First-principles data

gaseous W(PF3)4, name: tetrakis(trifluorophosphine)tungsten
functional: G0W0@ωB97X-D3(BJ)//ωB97X-D3(BJ)
remark: not checked against measurements
IE of occupied level 19, numbered from the top with degenerate levels merged: 22.7 eV
IE of occupied level 20, numbered from the top with degenerate levels merged: 38.1 eV
IE of occupied level 21, numbered from the top with degenerate levels merged: 39.6 eV

gaseous Zr(NH2)2(NMe2), name: diamido(dimethylamido)zirconium
functional: G0W0@ωB97X-D3(BJ)//ωB97X-D3(BJ)
remark: not checked against measurements
IE of occupied level 19, numbered from the top with degenerate levels merged: 34.8 eV
IE of occupied level 20, numbered from the top with degenerate levels merged: 35.8 eV

gaseous YCl2(NEtMe), name: dichloro(ethylmethylamido)yttrium
functional: G0W0@ωB97X-D3(BJ)//ωB97X-D3(BJ)
remark: not checked against measurements
IE of occupied level 19, numbered from the top with degenerate levels merged: 33.0 eV

gaseous Mo(C2Me2)(CO)4, name: (2-butyne)tetracarbonylmolybdenum
functional: G0W0@ωB97X-D3(BJ)//ωB97X-D3(BJ)
remark: not checked against measurements
IE of occupied level 19, numbered from the top with degenerate levels merged: 22.0 eV
IE of occupied level 20, numbered from the top with degenerate levels merged: 23.8 eV
IE of occupied level 21, numbered from the top with degenerate levels merged: 25.2 eV
IE of occupied level 22, numbered from the top with degenerate levels merged: 34.0 eV
IE of occupied level 23, numbered from the top with degenerate levels merged: 34.7 eV

gaseous Mo(vtms)(CO)4, name: tetracarbonyl(vinyltrimethylsilane)molybdenum
functional: G0W0@ωB97X-D3(BJ)//ωB97X-D3(BJ)
remark: not checked against measurements; a structure keeps a stray imaginary mode
IE of occupied level 19, numbered from the top with degenerate levels merged: 19.4 eV
IE of occupied level 20, numbered from the top with degenerate levels merged: 22.5 eV
IE of occupied level 21, numbered from the top with degenerate levels merged: 23.4 eV
IE of occupied level 22, numbered from the top with degenerate levels merged: 24.4 eV
IE of occupied level 23, numbered from the top with degenerate levels merged: 33.6 eV
IE of occupied level 24, numbered from the top with degenerate levels merged: 34.2 eV

gaseous Mn(CF3)(CO)5, name: pentacarbonyl(trifluoromethyl)manganese
functional: G0W0@ωB97X-D3(BJ)//ωB97X-D3(BJ)
remark: not checked against measurements
IE of occupied level 19, numbered from the top with degenerate levels merged: 36.7 eV
IE of occupied level 20, numbered from the top with degenerate levels merged: 39.4 eV

gaseous Rh(CO)(PMe3), name: carbonyl(trimethylphosphine)rhodium
functional: G0W0@ωB97X-D3(BJ)//ωB97X-D3(BJ)
remark: not checked against measurements
IE of occupied level 19, numbered from the top with degenerate levels merged: 24.7 eV
IE of occupied level 20, numbered from the top with degenerate levels merged: 34.0 eV

gaseous SnCl2(NEt2), name: dichloro(diethylamido)tin
functional: G0W0@ωB97X-D3(BJ)//ωB97X-D3(BJ)
remark: not checked against measurements
IE of occupied level 19, numbered from the top with degenerate levels merged: 16.9 eV
IE of occupied level 20, numbered from the top with degenerate levels merged: 17.4 eV
IE of occupied level 21, numbered from the top with degenerate levels merged: 19.9 eV
IE of occupied level 22, numbered from the top with degenerate levels merged: 20.3 eV
IE of occupied level 23, numbered from the top with degenerate levels merged: 21.5 eV
IE of occupied level 24, numbered from the top with degenerate levels merged: 23.5 eV

gaseous nacnac, name: the neutral radical of the N,N'-dimethyl-2,4-pentanediiminato ligand
functional: G0W0@ωB97X-D3(BJ)//ωB97X-D3(BJ)
remark: not checked against measurements
IE of occupied level 19, numbered from the top with degenerate levels merged: 16.2 eV
IE of occupied level 20, numbered from the top with degenerate levels merged: 16.9 eV
IE of occupied level 21, numbered from the top with degenerate levels merged: 18.2 eV
IE of occupied level 22, numbered from the top with degenerate levels merged: 21.2 eV
IE of occupied level 23, numbered from the top with degenerate levels merged: 22.5 eV
IE of occupied level 24, numbered from the top with degenerate levels merged: 23.7 eV

gaseous TaF4(OiPr), name: tetrafluoro(isopropoxo)tantalum
functional: G0W0@ωB97X-D3(BJ)//ωB97X-D3(BJ)
remark: not checked against measurements
IE of occupied level 19, numbered from the top with degenerate levels merged: 25.6 eV
IE of occupied level 20, numbered from the top with degenerate levels merged: 32.0 eV
IE of occupied level 21, numbered from the top with degenerate levels merged: 35.7 eV
IE of occupied level 22, numbered from the top with degenerate levels merged: 36.4 eV

gaseous CrO2(OiPr)2, name: diisopropoxodioxochromium
functional: G0W0@ωB97X-D3(BJ)//ωB97X-D3(BJ)
remark: not checked against measurements
IE of occupied level 19, numbered from the top with degenerate levels merged: 24.8 eV
IE of occupied level 20, numbered from the top with degenerate levels merged: 28.4 eV
IE of occupied level 21, numbered from the top with degenerate levels merged: 30.7 eV

gaseous ReO2Cl2, name: dichlorodioxorhenium
functional: G0W0@ωB97X-D3(BJ)//ωB97X-D3(BJ)
remark: not checked against measurements
IE of occupied level 19, numbered from the top with degenerate levels merged: 30.2 eV